| crystal | case | functional | remark | result |
|---|---|---|---|---|
| gaseous POF | name: fluorooxophosphorus | PBE0-D3(BJ)//ωB97X-D3(BJ) | not checked against measurements | IE_v 11.99 eV; first adiabatic ionization energy 11.78 eV; EA (vertical) 0.63 eV; adiabatic electron affinity 0.88 eV; negative-ion vertical detachment energy 1.13 eV |
| gaseous PO(OH) | name: hydroxooxophosphorus | r2SCAN-D4//ωB97X-D3(BJ) | not checked against measurements | IE_v 10.97 eV; first adiabatic ionization energy 10.64 eV; adiabatic electron affinity 0.47 eV; negative-ion vertical detachment energy 0.69 eV |
| gaseous NEt2 | name: diethylaminyl radical | ωB97M-V//ωB97X-D3(BJ) | not checked against measurements | IE_v 9.10 eV; adiabatic ionisation potential (AIP) for forming the rearranged cation 5.09 eV; EA (vertical) 0.47 eV; negative-ion vertical detachment energy 0.75 eV |
| gaseous SiOF(OH) | name: fluoro(hydroxo)oxosilicon | ωB97M-V//ωB97X-D3(BJ) | not checked against measurements | IE_v 11.54 eV; first adiabatic ionization energy 10.90 eV; EA (vertical) 0.15 eV; adiabatic electron affinity 0.98 eV; negative-ion vertical detachment energy 2.27 eV |
| gaseous InH(NEtMe) | name: (ethylmethylamido)hydridoindium | CCSD(T)//ωB97X-D3(BJ) | not checked against measurements | IE_v 7.39 eV; first adiabatic ionization energy 6.24 eV; EA (vertical) 1.13 eV; adiabatic electron affinity 1.69 eV; negative-ion vertical detachment energy 1.98 eV |
| gaseous Zn(NMe2) | name: (dimethylamido)zinc | ωB97M-V//ωB97X-D3(BJ) | not checked against measurements | IE_v 7.53 eV; first adiabatic ionization energy 7.27 eV; EA (vertical) 1.22 eV; adiabatic electron affinity 1.42 eV; negative-ion vertical detachment energy 1.62 eV |
| gaseous HfF2(OH) | name: difluoro(hydroxo)hafnium | PBE0-D3(BJ)//ωB97X-D3(BJ) | not checked against measurements | IE_v 7.82 eV; first adiabatic ionization energy 7.45 eV; EA (vertical) 0.79 eV; adiabatic electron affinity 0.86 eV; negative-ion vertical detachment energy 1.17 eV |
| gaseous SnH3Br | name: bromotrihydridotin | PBE0-D3(BJ)//ωB97X-D3(BJ) | not checked against measurements | IE_v 10.26 eV; first adiabatic ionization energy 9.98 eV; adiabatic electron affinity 0.76 eV; negative-ion vertical detachment energy 2.21 eV |
| gaseous GeH2(vinyl) | name: dihydrido(vinyl)germanium | CCSD(T)//ωB97X-D3(BJ) | not checked against measurements | IE_v 7.89 eV; first adiabatic ionization energy 7.17 eV; EA (vertical) 0.98 eV; adiabatic electron affinity 1.58 eV; negative-ion vertical detachment energy 2.12 eV |
| gaseous AuCl(NH3) | name: amminechlorogold | CCSD(T)//ωB97X-D3(BJ) | not checked against measurements | IE_v 9.23 eV; first adiabatic ionization energy 9.17 eV; EA (vertical) 0.42 eV; adiabatic electron affinity (anion is a weakly bound complex of fragments) 0.42 eV; VDE (fragmented anion, loosely held together) 2.64 eV |
| gaseous HfCpF3 | name: (cyclopentadienyl)trifluorohafnium | PBE0-D3(BJ)//ωB97X-D3(BJ) | not checked against measurements | IE_v 9.80 eV; first adiabatic ionization energy 9.27 eV |
| gaseous Te2 | name: ditellurium | ωB97M-V//ωB97X-D3(BJ) | not checked against measurements; spin-contaminated | IE_v 8.18 eV |
| gaseous TeCl2 | name: tellurium dichloride | ωB97M-V//ωB97X-D3(BJ) | not checked against measurements | IE_v 8.88 eV; first adiabatic ionization energy 8.81 eV; EA (vertical) 0.86 eV; negative-ion vertical detachment energy 3.82 eV |
| gaseous ReF3 | name: rhenium trifluoride | ωB97M-V//ωB97X-D3(BJ) | not checked against measurements | IE_v 9.12 eV; first adiabatic ionization energy 9.02 eV; EA (vertical) 0.89 eV; adiabatic electron affinity 1.89 eV; negative-ion vertical detachment energy 2.32 eV |
| gaseous GeHMe | name: hydrido(methyl)germanium | r2SCAN-D4//ωB97X-D3(BJ) | not checked against measurements | IE_v 8.68 eV; first adiabatic ionization energy 8.27 eV; EA (vertical) 0.87 eV; adiabatic electron affinity 0.95 eV; negative-ion vertical detachment energy 0.97 eV |
| gaseous C6H6 | name: benzene | r2SCAN-D4//ωB97X-D3(BJ) | this method's mean absolute error is over its lab check's limit | IE_v 9.24 eV |
| gaseous SnH3(OH) | name: trihydrido(hydroxo)tin | B2GP-PLYP-D3(BJ)//ωB97X-D3(BJ) | not checked against measurements | IE_v 10.90 eV; first adiabatic ionization energy 10.27 eV |
| gaseous MoF(OH) | name: fluoro(hydroxo)molybdenum | PBE0-D3(BJ)//ωB97X-D3(BJ) | not checked against measurements | IE_v 8.36 eV; first adiabatic ionization energy 7.90 eV; EA (vertical) 0.64 eV |
| gaseous SiH3(tBu) | name: (tert-butyl)silane | CCSD(T)//ωB97X-D3(BJ) | not checked against measurements | IE_v 10.08 eV; first adiabatic ionization energy 9.10 eV |
| gaseous In(acac)3 | name: tris(acetylacetonato)indium | PBE0-D3(BJ)//ωB97X-D3(BJ) | not checked against measurements | IE_v 7.78 eV; first adiabatic ionization energy 7.51 eV; adiabatic electron affinity 0.22 eV; negative-ion vertical detachment energy 0.74 eV |
| gaseous GaMe2(hfac) | name: (hexafluoroacetylacetonato)dimethylgallium | B2GP-PLYP-D3(BJ)//ωB97X-D3(BJ) | not checked against measurements | IE_v 9.71 eV; first adiabatic ionization energy 8.97 eV; EA (vertical) 1.26 eV; adiabatic electron affinity 1.87 eV; negative-ion vertical detachment energy 2.34 eV |
| gaseous Ni(CO)3(NMe3) | name: tricarbonyl(trimethylamine)nickel | r2SCAN-D4//ωB97X-D3(BJ) | not checked against measurements; the double hybrid and the other functionals disagree | IE_v 7.67 eV; first adiabatic ionization energy 7.53 eV |
| gaseous Rh(C5Me5)(C2H4) | name: (ethylene)(pentamethylcyclopentadienyl)rhodium | r2SCAN-D4//ωB97X-D3(BJ) | not checked against measurements | IE_v 6.09 eV; first adiabatic ionization energy 5.82 eV; EA (vertical) 0.39 eV; adiabatic electron affinity 0.79 eV; negative-ion vertical detachment energy 1.06 eV |
| gaseous BBrI | name: bromoiodoboron | ωB97M-V//ωB97X-D3(BJ) | not checked against measurements | IE_v 8.03 eV; EA (vertical) 1.00 eV; adiabatic electron affinity 1.84 eV; negative-ion vertical detachment energy 2.68 eV |